{"formula": "β-barium hexafluorozirconate", "xc": "r2SCAN+D3(BJ)", "lowest optical phonon at the zone centre (negative if imaginary) [cm⁻¹]": -29.53, "mean electronic relative permittivity": 2.463, "long-wavelength refractive index (mean over directions)": 1.569}
{"formula": "NiLa2Te", "sg": "R-3m", "case": "cell parameters taken from La2PtTe", "xc": "PET-OMat-S (machine-learned potential)", "lowest optical phonon at the zone centre (negative if imaginary) [cm⁻¹]": 56.36}
{"formula": "BeLi2SiTe4", "sg": "I-4", "case": "at 6 gigapascals", "xc": "GGA-PBEsol", "lowest optical phonon at the zone centre (negative if imaginary) [cm⁻¹]": 35.83}
{"formula": "GaZn3La4", "sg": "R-3m", "xc": "PET-OMAD-S (machine-learned potential)", "lowest optical phonon at the zone centre (negative if imaginary) [cm⁻¹]": 48.59}
{"formula": "KIF2", "sg": "P6_3/mmc", "case": "(10-10) in-plane biaxial strain of -1.5%", "xc": "WC", "lowest optical phonon at the zone centre (negative if imaginary) [cm⁻¹]": -26.33}
{"formula": "Ta4CuAgAl6", "sg": "C2/m", "xc": "MACE-MPA-0 (machine-learned potential)", "lowest optical phonon at the zone centre (negative if imaginary) [cm⁻¹]": 69.45}
{"formula": "Be5Se2Te3", "sg": "I-4m2", "xc": "GGA-PBEsol", "lowest optical phonon at the zone centre (negative if imaginary) [cm⁻¹]": 68.56, "mean electronic relative permittivity": 7.056, "long-wavelength refractive index (mean over directions)": 2.656, "birefringence (extraordinary less ordinary index)": -0.004}
{"formula": "Pd5Cu", "sg": "P4/mmm", "xc": "HSE", "lowest optical phonon at the zone centre (negative if imaginary) [cm⁻¹]": 63.38}
{"formula": "Ga2NAs", "sg": "P3m1", "xc": "r²SCAN", "lowest optical phonon at the zone centre (negative if imaginary) [cm⁻¹]": 52.49}
{"formula": "Al2CuIrRu2", "sg": "F222", "xc": "HSE", "lowest optical phonon at the zone centre (negative if imaginary) [cm⁻¹]": -115.6}
{"formula": "Al4GaSb5", "sg": "I-4m2", "xc": "MACE-MPA-0 (machine-learned potential)", "lowest optical phonon at the zone centre (negative if imaginary) [cm⁻¹]": 48.42}
{"formula": "TiSeTe", "sg": "P63mc", "xc": "rVV10", "lowest optical phonon at the zone centre (negative if imaginary) [cm⁻¹]": 15.17}
{"formula": "TlCsO2", "sg": "R-3m", "case": "(0001) in-plane biaxial strain of -1.5%", "xc": "LDA", "lowest optical phonon at the zone centre (negative if imaginary) [cm⁻¹]": 53.79, "mean electronic relative permittivity": 5.518, "long-wavelength refractive index (mean over directions)": 2.349}
{"formula": "β-tin", "sg": "I4_1/amd", "case": "ε = +1% along [001], all other strain components zero", "xc": "PET-MAD-S 1.6 (machine-learned potential)", "lowest optical phonon at the zone centre (negative if imaginary) [cm⁻¹]": 39.78}
{"formula": "Sc2MgO", "sg": "R-3m", "xc": "GGA-PBEsol", "lowest optical phonon at the zone centre (negative if imaginary) [cm⁻¹]": 126.3, "resistivity from phonons at 300 K (in the basal plane) [μΩ cm]": 44.23, "resistivity from phonons at 300 K (along c) [μΩ cm]": 63.10, "electron-phonon coupling constant λ": 0.363, "electrons' mean free path at 300 K [nm]": 5.155}
{"formula": "molybdenum diphosphide", "sg": "C2/m", "case": "(001) in-plane biaxial strain of -1.5%", "xc": "GGA-PBEsol", "lowest optical phonon at the zone centre (negative if imaginary) [cm⁻¹]": 192.8}
{"formula": "AlIn2BAs4", "sg": "Amm2", "case": "at 1 gigapascals", "xc": "r²SCAN", "lowest optical phonon at the zone centre (negative if imaginary) [cm⁻¹]": 46.49}
{"formula": "aluminium sulfide", "sg": "R-3", "xc": "r²SCAN", "lowest optical phonon at the zone centre (negative if imaginary) [cm⁻¹]": 171.8, "mean lattice thermal conductivity at 300 K [W/(m K)]": 6.800, "lattice thermal conductivity across the c axis at 300 K [W/(m K)]": 7.459, "lattice thermal conductivity along the c axis at 300 K [W/(m K)]": 5.481, "mean lattice thermal conductivity at 300 K with a single isotope of each element [W/(m K)]": 6.818}
{"formula": "AlIn3As2Sb2", "sg": "Pmm2", "case": "+3% [010] uniaxial strain", "xc": "r²SCAN", "lowest optical phonon at the zone centre (negative if imaginary) [cm⁻¹]": 38.69}
{"formula": "K2NiF4-type MgRb2F4", "case": "+2% [100] uniaxial strain", "xc": "GGA-PBEsol", "lowest optical phonon at the zone centre (negative if imaginary) [cm⁻¹]": 78.38}
{"formula": "SrO", "sg": "P42/mnm", "xc": "SevenNet-0 (machine-learned potential)", "lowest optical phonon at the zone centre (negative if imaginary) [cm⁻¹]": 68.40}
{"formula": "WCu2", "sg": "I4/mmm", "case": "on the lattice of TaCu2", "xc": "BEEF-vdW", "lowest optical phonon at the zone centre (negative if imaginary) [cm⁻¹]": 126.3}
{"formula": "Li2Mg2SbAs", "sg": "P4mm", "xc": "PBEsol+D3", "lowest optical phonon at the zone centre (negative if imaginary) [cm⁻¹]": 34.30}
{"formula": "NbPSe", "sg": "Immm", "xc": "r²SCAN", "lowest optical phonon at the zone centre (negative if imaginary) [cm⁻¹]": 147.2}
{"formula": "Pt2TiS3Se3", "sg": "P3m1", "case": "cell parameters taken from HfPt2S3Se3", "xc": "rVV10", "lowest optical phonon at the zone centre (negative if imaginary) [cm⁻¹]": 24.06}
{"formula": "ThCdF6", "sg": "Fm-3m", "case": "cell parameters taken from CaThF6", "xc": "HISS", "lowest optical phonon at the zone centre (negative if imaginary) [cm⁻¹]": 56.47}
{"formula": "Rh2O3(II)-type gallium(III) oxide", "case": "+1% [001] uniaxial strain", "xc": "MACE-MPA-0 (machine-learned potential)", "lowest optical phonon at the zone centre (negative if imaginary) [cm⁻¹]": 127.5}
{"formula": "A15 PtTi3", "case": "+1.5% shear, axes [001] and [110]", "xc": "GGA-PBEsol", "lowest optical phonon at the zone centre (negative if imaginary) [cm⁻¹]": 116.5}
{"formula": "SnSiO4", "sg": "P2221", "xc": "rigid-ion Morse (force field)", "lowest optical phonon at the zone centre (negative if imaginary) [cm⁻¹]": -77.11}
{"formula": "ZnN2F2", "sg": "C2/m", "case": "at 0.5 gigapascals", "xc": "rVV10", "lowest optical phonon at the zone centre (negative if imaginary) [cm⁻¹]": 63.73}
{"formula": "Hf5Te", "sg": "C2/m", "xc": "MACE-MPA-0 (machine-learned potential)", "remark": "doubtful: it relaxed to a cell whose proportions differ from the given one's by over 8%", "lowest optical phonon at the zone centre (negative if imaginary) [cm⁻¹]": 22.04}
{"formula": "InScS2", "sg": "P6_3/mmc", "case": "(0001) in-plane biaxial strain of -3%", "xc": "r²SCAN", "lowest optical phonon at the zone centre (negative if imaginary) [cm⁻¹]": 29.98}